{"compound": "α-GeTe", "space_group": "R3m, No. 160", "system": "under biaxial strain of +1.6% in the (11-20) plane", "method": "CHGNet 0.3.0 (machine-learned potential)", "remark": "doubtful", "lowest optical phonon at the zone centre (negative if imaginary) [cm⁻¹]": 45.99}